First-principles data

| formula | space group | theory | volume [Å³ per atom] |
|---|---|---|---|
| C26H10N4O4 | P-1 | r2SCAN+D3(BJ) | 11 |